DFT results

* NiZrSi₂ (space group P4/mmm), at the lattice parameters of TiNiSi₂: revPBE DOS within ~0.2 eV of EF 0.405 states/eV per atom, average Fermi velocity 5.041 10⁵ m/s, largest atomic spin magnetic moment 0.000 Bohr magnetons
* MoWTa₂C₄ (space group Amm2), +3% biaxial strain parallel to (010): r2SCAN volume per atom 11.5 Å^3/atom
* ordered NbAs₀.₅P₀.₅ (space group Imm2): MACE-MPA-0 (machine-learned potential) (remark: without LO-TO splitting) ω_max(Γ) 290 cm^-1
* SnAl₃ (space group Pm3̄n), at the lattice parameters of Zr₃Sn: PBE (remark: doubtful) DOS within ~0.2 eV of EF 0.609 states/eV per atom